| crystal | theory | migration barrier height [eV] | trap binding energy [eV] | log10 of the apparent diffusivity in m²/s | log10 of the permeation coefficient in mol/(m·s·√Pa) |
|---|---|---|---|---|---|
| hydrogen in rhodium with 2500 ppm of iridium at 150°C | VASP (PBEsol) | 0.554 | -0.00733 | -12.91 | -14.24 |